Calculated properties

Task: estimate the hybrid DFT (HSE06) result for NiLi2F4 (space group Imma, No. 74).
Answer: calculated minimum vertical gap between the valence and conduction bands 6.43 eV

Task: estimate the r²SCAN+rVV10 result for C16H13Cl2N3S (space group C2/c, No. 15).
Answer: average partial charge on carbon by Bader partitioning 0.19 e, average partial charge on hydrogen by Bader partitioning 0.12 e, average partial charge on nitrogen by Bader partitioning -1.32 e, average partial charge on sulfur by Bader partitioning -0.17 e and average partial charge on chlorine by Bader partitioning -0.25 e

Q: What does DFT (r2SCAN) give for Rh8CoFe2 (space group C2/m, No. 12)?
A: The net spin moment is 0.00 μB/atom.

Q: What does DFT (r2SCAN) give for K2RbCs3F6 (space group C2/m, No. 12)?
A: The E above hull is 18 meV per atom, the cohesive energy per atom is 3.68 eV/atom and the calculated density is 4.00 g cm⁻³.